Computed values

## low-density amorphous structure of InGaZnO4 at 4.75 grams per cubic centimetre, Ga atom (bonded to 4 O; 2.95 Å from the defect) at an O vacancy holding one H (charge +1; as H on metal; the missing O was bonded to 1 In, 2 Ga and 1 Zn; nearest metals Ga at 1.9 Å, Ga at 2.2 Å, In at 2.3 Å, Zn at 2.5 Å and Ga at 3.0 Å)
r²SCAN results
remark: not checked against measurements; a learned potential made the glass; without the cell's charged background, about 0.2 eV higher per unit of positive charge; with the core hole its sign may differ
initial-state chemical shift of the Ga 1s binding energy from its mean in the defect-free film: -0.35 eV
change in the atom's initial-state Ga 1s binding energy on introducing the defect: -0.01 eV

## α-quartz SiO2 [P3221, No. 154], F incorporated on the O sublattice, total magnetization (μB): 0 for q = +1, 1 for q = 0
HSE results
remark: one charge is never the lowest (negative U); from an extrapolated curve; such values missed their lab check
reorganization energy in charge state 0, from the optimized geometry of charge state +1: 3.71 eV